Computed values

formula  case  theory  remark  activation barrier from the separately adsorbed reactants [eV]
surface reaction CHCHCCCHCHCC(ads) + O(ads) → CCHCCCHCHCC(ads) + OH(ads) on Rh(100)  -  r²SCAN+rVV10//rev-vdW-DF2  the same calculation in rev-vdW-DF2 missed its lab check  1.36
the reaction Ru(chd)(CO)3* + O* → Ru(cyclo[CH2CHCHCHCHCH])(CO)3* + OH* on Ru(10-15) precovered with 5.9 O per nm²  1.69 nm² cell, chd: 1,3-cyclohexadiene  r²SCAN+rVV10//rev-vdW-DF2  the same calculation in rev-vdW-DF2 missed its lab check on clean surfaces' barriers; a ligand is bound by another atom than usual; the layer rearranges into a higher form than its reference, and a lower one may exist; an adsorbed state may be short-lived; the search may have missed a lower arrangement of the layer  1.23